Computed values

r²SCAN predicts that Ba3Bi2O6 [P-1] has an electron occupation of the 2p subshell per oxygen atom of 5.2 and a barycentre of the filled part of the O 2p band referenced to the valence band edge Ev of -1.53 eV.
r2SCAN+rVV10 predicts that La2YInO (lanthanum yttrium indium oxide) [P4/mmm, no. 123] has an electron occupation of the 5s subshell per indium atom of 1.1, an In 5s-band center vs. EF (occupied states) of -5.55 eV, an electron occupation of the 5p subshell per indium atom of 2.2, an In 5p-band center vs. EF (occupied states) of -1.61 eV, an electron occupation of the 2p subshell per oxygen atom of 4.7 and an O 2p-band center vs. EF (occupied states) of -5.76 eV.
r²SCAN predicts that K2HBO2 [Cmc2_1, no. 36] has an electron occupation of the 2p subshell per oxygen atom of 5.1 and a barycentre of the filled part of the O 2p band referenced to the valence band edge Ev of -2.03 eV.
r²SCAN predicts that YbNiGe [Pnma] has an electron occupation of the 4s subshell per germanium atom of 1.2, a Ge 4s-band center vs. EF (occupied states) of -8.92 eV, an electron occupation of the 4p subshell per germanium atom of 3.0 and a Ge 4p-band center vs. EF (occupied states) of -2.87 eV.
r2SCAN+rVV10 predicts that RbNpBr6 (rubidium neptunium bromide) [C2/m, no. 12] has an electron occupation of the 4p subshell per rubidium atom of 6.0, a barycentre of the filled part of the Rb 4p band referenced to the valence band edge Ev of -9.97 eV, an electron occupation of the 6d subshell per neptunium atom of 2.5, an electron occupation of the 5f subshell per neptunium atom of 3.8, a barycentre of the filled part of the Np 5f band referenced to the valence band edge Ev of -1.25 eV and an electron occupation of the 4p subshell per bromine atom of 5.2.
r²SCAN gives FeCoPd4 intermetallic [C2/m, no. 12] an electron occupation of the 3d subshell per iron atom of 6.4, a Fe 3d-band center vs. EF (occupied states) of -3.74 eV, an electron occupation of the 3d subshell per cobalt atom of 7.6, a Co 3d-band center vs. EF (occupied states) of -2.74 eV, an electron occupation of the 4d subshell per palladium atom of 9.3 and a Pd 4d-band center vs. EF (occupied states) of -3.04 eV.
r2SCAN+rVV10 gives Sn4Sb3 (tin antimonide) [R-3m, no. 166] an electron occupation of the 5p subshell per antimony atom of 3.4 and a Sb 5p-band center vs. EF (occupied states) of -2.94 eV.
r2SCAN+U+rVV10 predicts that Tl2AgMnBr6 (thallium silver manganese bromide) [C2/m, no. 12] has an electron occupation of the 6s subshell per thallium atom of 2.0, a Tl 6s-band center vs. EF (occupied states) of -3.78 eV, an electron occupation of the 6p subshell per thallium atom of 0.8, an electron occupation of the 4d subshell per silver atom of 9.7, an Ag 4d-band center vs. EF (occupied states) of -3.22 eV and an electron occupation of the 3d subshell per manganese atom of 5.2.